DFT results

- V_O + 2 N (replacing 2 O beside the vacancy) near the a-InGaZnO4/a-SiO2 interface (model no. 2), d_int = 1.3 Å (in a-InGaZnO4, from interface #2): HSE06 (remark: one site in one model; the defect moves or rebonds away from this site; this method missed its lab check) isotropic 14N hyperfine parameter at the most spin-polarized atom in charge state +4 15.9 MHz